Computed values

EuTi4Fe8 (space group I4/mmm) by PBE+U => formation enthalpy -0.1 eV atom⁻¹
Fe3Ni2 (space group R-3m) by PBEsol (remark: doubtful) => formation enthalpy 0.0 eV atom⁻¹
NaCaTlSi (space group F-43m) by PBEsol => formation enthalpy -0.1 eV atom⁻¹
FeGe2F6 (space group P-1) by rev-vdW-DF2 => formation enthalpy -2.1 eV atom⁻¹
ordered InSe1.25S0.75 (space group Cm), Cm chemical order, 40% hetero-pairs by MACE-MPA-0+D3(BJ) (machine-learned potential) => formation enthalpy -0.4 eV atom⁻¹
Co2PdPtNi8 (space group C2/m) by r2SCAN => formation enthalpy 0.0 eV atom⁻¹
Sr2PtCd (space group R3m) by r2SCAN => formation enthalpy -0.6 eV atom⁻¹
Bi12ZrO20 (space group I23) by HSE06 => formation enthalpy -1.4 eV atom⁻¹
ZrPt2S2Se4 (space group Cm) by PET-OMat-S+D3(BJ) (machine-learned potential) => formation enthalpy -0.7 eV atom⁻¹
Sc5Co4In (space group P4/mmm) by PET-OMat-S (machine-learned potential) => formation enthalpy -0.4 eV atom⁻¹
ZrPdCuIn (space group P-43m) by mBEEF (remark: doubtful: it includes the strain energy of another functional's geometry) => formation enthalpy -0.6 eV atom⁻¹
NbIr2 (space group P6/mmm) by OFR2 => formation enthalpy -0.3 eV atom⁻¹
Cu3AsSeS3 (space group Aem2) by PBEsol => formation enthalpy -0.2 eV atom⁻¹
ordered TiTa0.5Nb0.5Co2Al2 (space group Cm) by SevenNet-l3i5 (machine-learned potential) => formation enthalpy -0.4 eV atom⁻¹
Sc2YAlO6 (space group R-3) by MS2 (remark: doubtful: it includes the strain energy of another functional's geometry) => formation enthalpy -3.5 eV atom⁻¹
tin(II) oxalate (space group C2/c) by LDA (remark: doubtful: it includes the strain energy of another functional's geometry) => formation enthalpy -1.4 eV atom⁻¹